Pt$_{2}$ZnAl (space group P4/mmm, No. 123) by r²SCAN+SOC → near-Fermi-level density of states (DOS, window half-width ≈ 0.4 eV) 0.225 states/eV per atom
spinel CdIn$_{2}$O$_{4}$, (110) biaxial strain, ε$_{∥}$ = +2%, ε$_{⊥}$ = 0 by PBEsol (remark: doubtful) → static dielectric constant κ 12.5
CsCaInBr2Cl4 (space group C2) by r2SCAN → calculated lowest direct band-gap energy E$_{dir}$ 3.945 eV
BaSn$_{2}$F$_{6}$ (space group Immm, No. 71) by r2SCAN → effective mass of electrons 0.80 m_e
Ti$_{3}$Fe$_{2}$Ga$_{3}$ (space group P-62m, No. 189) by PBEsol → lowest zone-center optical phonon frequency (negative if imaginary) 121.1 cm⁻¹
La$_{2}$Au$_{4}$ZnGaIn$_{2}$ (space group C222, No. 21) by HISS → atomic volume 22.6 Å³/atom
CdHg$_{3}$S$_{4}$ (space group P-43m, No. 215) by r2SCAN → lowest zone-center optical phonon frequency (negative if imaginary) 17.83 cm⁻¹
SnPtS4 (space group Imma), on the lattice of SnPtSe4 by HSE06 → calculated lowest direct band-gap energy E$_{dir}$ 1.996 eV
Y$_{6}$AlGaN$_{2}$ (space group Fm-3m, No. 225), under +6.75% shear between [110] and [001] by HISS (remark: without LO-TO splitting) → maximum zone-center phonon frequency (no LO-TO splitting) 452 cm⁻¹
La5YO9 (space group P3m1) by r2SCAN (remark: doubtful) → effective mass of electrons 1.46 m_e
SrLa$_{2}$AlN (space group P4/mmm, No. 123) by optB86b-vdW → atomic volume 26.6 Å³/atom
Ga$_{2}$NSb (space group Pmc2$_{1}$, No. 26) by HSE06 → calculated energy gap 0.00 eV
Pd$_{3}$Sn (space group Pmmn, No. 59) by MS-B86bl → near-Fermi-level density of states (DOS, window half-width ≈ 0.2 eV) 0.377 states/eV per atom
LaSe$_{2}$ (space group Immm, No. 71), biaxial ε$_{∥}$ = +1.5%, (010) plane by HSE06 → atomic volume 30.2 Å³/atom
La$_{3}$O$_{2}$S (space group P-3m1, No. 164) by r2SCAN → product of resistivity and electron mean free path along the c direction 14.31 10⁻¹⁶ Ω m²
Pb$_{4}$GeCSn$_{2}$ (space group R3m, No. 160) by PET-OMAD-S (machine-learned potential) → heat of formation 0.60 eV atom⁻¹
SrAg$_{2}$Al$_{2}$ (space group I4/mmm, No. 139) by r2SCAN → near-Fermi-level density of states (DOS, window half-width ≈ 0.2 eV) 0.446 states/eV per atom, intraband plasma frequency ω$_{p}$ (isotropic average) 5.557 eV, ab-plane unscreened plasma frequency 5.278 eV, unscreened plasma frequency along c 6.077 eV, direction-averaged resistivity scaling figure of merit (ρ$_{0λ}$) 13.03 10⁻¹⁶ Ω m², in-plane ρλ product 13.58 10⁻¹⁶ Ω m²
SrMg4InPd2 (space group Immm) by optB88-vdW → near-Fermi-level density of states (DOS, window half-width ≈ 0.4 eV) 0.495 states/eV per atom
Al$_{5}$P$_{4}$As (space group I-4, No. 82), at p = 0.5 GPa by HSE06 → calculated energy gap 2.23 eV
ilmenite-type ZnSnO$_{3}$ (space group R-3, No. 148) by r2SCAN (remark: without LO-TO splitting) → maximum zone-center phonon frequency (no LO-TO splitting) 633 cm⁻¹
Pb$_{2}$SeTe (space group Pmc2$_{1}$, No. 26) by r2SCAN (remark: doubtful: it relaxed to a cell whose proportions differ from the given one's by over 8%) → heat of formation -0.47 eV atom⁻¹
WMoVC$_{3}$ (space group P-6, No. 174) by PET-OMat-S (machine-learned potential) (remark: without LO-TO splitting) → maximum zone-center phonon frequency (no LO-TO splitting) 660 cm⁻¹
CdZnSi$_{2}$SbP$_{3}$ (space group P1, No. 1) by RS-DDH → calculated lowest direct band-gap energy E$_{dir}$ 1.464 eV
MgHgS2 (space group Pmn21) by TPSS → heat of formation -0.77 eV atom⁻¹
KAgZn$_{3}$O$_{4}$ (space group Cm, No. 8), biaxial ε$_{∥}$ = +1.6%, (010) plane by r2SCAN → lowest zone-center optical phonon frequency (negative if imaginary) -44.38 cm⁻¹
Li$_{3}$BrICl (space group Cc, No. 9), biaxial ε$_{∥}$ = +1.5%, (100) plane by r2SCAN → atomic volume 26.3 Å³/atom
Sn2Pt2S2Te5Se (space group Cm) by PBEsol → atomic volume 24.6 Å³/atom
LiCaScF$_{6}$ (space group P-6, No. 174) by PBEsol → Hill shear modulus 42.43 GPa, Young's modulus (Voigt–Reuss–Hill average) 110.7 GPa, second-order elastic constant C$_{11}$ 137.6 GPa, second-order elastic constant C$_{12}$ 71.01 GPa, second-order elastic constant C$_{13}$ 68.32 GPa
BaSrCaMoO$_{6}$ (space group F-43m, No. 216) by PBEsol → calculated lowest direct band-gap energy E$_{dir}$ 2.171 eV
infinite-layer LaNiO$_{2}$, biaxial ε$_{∥}$ = -2.4%, (001) plane by r2SCAN (remark: doubtful) → lowest zone-center optical phonon frequency (negative if imaginary) 69.76 cm⁻¹
SrMgZnGa$_{2}$ (space group I-4m2, No. 119), at p = 4 GPa by r²SCAN+D3(BJ) → near-Fermi-level density of states (DOS, window half-width ≈ 0.2 eV) 0.369 states/eV per atom
Pt$_{7}$Au (space group Fm-3m, No. 225) by PET-OMat-S (machine-learned potential) → Hill shear modulus 44.20 GPa, Young's modulus (Voigt–Reuss–Hill average) 124.7 GPa, second-order elastic constant C$_{11}$ 265.2 GPa, second-order elastic constant C$_{12}$ 218.6 GPa, second-order elastic constant C$_{44}$ 67.71 GPa, Poisson's ratio ν$_{H}$ in the Hill approximation 0.411